HSE gives a missing O atom next to O-site N in ordered Hf0.5Zr0.5O2 (Pc, #7) (ordered alloy) (remark: a level of N_O–v_O may be missing) a (−/2−) level relative to the valence band maximum of 5.31 eV, a (−/2−) level's depth below the conduction band minimum of 0.27 eV, a (2−/3−) level relative to the valence band maximum of 5.32 eV and a (2−/3−) level's depth below the conduction band minimum of 0.26 eV.

r²SCAN+rVV10 gives HfNb2Te2 (I4/mmm, #139) a nearest-neighbour Nb–Te distance of 2.86 Å and a nearest-neighbour Hf–Nb distance of 2.99 Å.